InGaPSb [R3m] | PW91 | formation energy per atom -0.21 eV atom⁻¹
SnSiO4 [P-6m2] | DFT (PBEsol) (remark: doubtful: it includes the strain energy of another functional's geometry) | formation energy per atom -1.96 eV atom⁻¹
Ni6BAs2 [P-62m] | DFT-LDA | formation energy per atom -0.33 eV atom⁻¹
rh-indium oxide | SevenNet-l3i5 (machine-learned potential) | formation energy per atom -1.56 eV atom⁻¹ [measured: formation enthalpy = -925.92 kJ/mol (α, 298 K)]
Al4RuNiIr2 [Cmmm] | DFT-LDA | formation energy per atom -0.85 eV atom⁻¹
Na4GeCS6 [Cm] | PBE+D3(BJ) (remark: doubtful: it includes the strain energy of another functional's geometry) | formation energy per atom -0.70 eV atom⁻¹
GeSi2C2Sn [P3m1] | LAK (remark: doubtful: it includes the strain energy of another functional's geometry) | formation energy per atom 0.47 eV atom⁻¹
NiCo2FeB2 [Cm] | BLYP (remark: doubtful: it includes the strain energy of another functional's geometry) | formation energy per atom -0.11 eV atom⁻¹
TaTiSr2O6 [P4/mmm] | r2SCAN meta-GGA (remark: doubtful: it includes the strain energy of another functional's geometry) | formation energy per atom -3.34 eV atom⁻¹
magnesium metastannate (MgSnO3) [C2/m] | MACE-MPA-0 (machine-learned potential) | formation energy per atom -2.19 eV atom⁻¹
RuPd2NiSi8 [Cm] | DFT (PBE) | formation energy per atom -0.29 eV atom⁻¹
AlCuLa2 [P4/mmm] | DFT-LDA (remark: doubtful: it includes the strain energy of another functional's geometry) | formation energy per atom -0.17 eV atom⁻¹
NiScLuO4 [I4mm] | LAK (remark: doubtful: it includes the strain energy of another functional's geometry) | formation energy per atom -2.75 eV atom⁻¹
Sn2Fe3Cr3 [P-6m2] | revTPSS (remark: doubtful: it includes the strain energy of another functional's geometry) | formation energy per atom 0.16 eV atom⁻¹
laitakarite (Bi4Se3) [R-3m] | PET-OMat-S (machine-learned potential) (remark: doubtful: it includes the strain energy of another functional's geometry) | formation energy per atom -0.24 eV atom⁻¹
SnZrHfTe6 [P3m1] | LAK (remark: doubtful: it includes the strain energy of another functional's geometry) | formation energy per atom -0.59 eV atom⁻¹
Ti3CaBa2O9 [P-3m1] | DFT (PBEsol) | formation energy per atom -3.20 eV atom⁻¹
ZrZnBr6 [R-3] | PET-OMat-S (machine-learned potential) | formation energy per atom -1.26 eV atom⁻¹
Co9Mg5Sb7 [P-6] | DFT (PBE) (remark: doubtful: it includes the strain energy of another functional's geometry) | formation energy per atom 0.08 eV atom⁻¹
MnZnO2 [P3m1] | DFT (PBEsol) (remark: not the ground state) | formation energy per atom -1.34 eV atom⁻¹
Sn2Cs2Br3I3 [Pmmm] | PET-OMat-S (machine-learned potential) | formation energy per atom -1.21 eV atom⁻¹
Si2ZrTiO8 [Pmm2] | DFT (PBE) (remark: doubtful: it includes the strain energy of another functional's geometry) | formation energy per atom -2.56 eV atom⁻¹
Ti2WHfSi4 [Pm] | PET-OMAD-S (machine-learned potential) | formation energy per atom -0.68 eV atom⁻¹
tungsten triselenide (WSe3) [P-421m] | r2SCAN meta-GGA (remark: doubtful: it includes the strain energy of another functional's geometry) | formation energy per atom -0.07 eV atom⁻¹